Computed values

rubidium magnesium indium oxide (RbMgInO₃) (Cmcm); DFT-r2SCAN; per-atom electron population of the occupied O(2p) states: 5.2; barycentre of the filled part of the O 2p band referenced to the valence band edge E_v: -1.62 eV
C₁₅H₁₀Br₂N₂O₂ (P1̄); r²SCAN+rVV10; per-atom electron population of the occupied N(2p) states: 3.4; barycentre of the filled part of the N 2p band referenced to the valence band edge E_v: -4.11 eV; per-atom electron population of the occupied Br(4p) states: 5.0; barycentre of the filled part of the Br 4p band referenced to the valence band edge E_v: -3.35 eV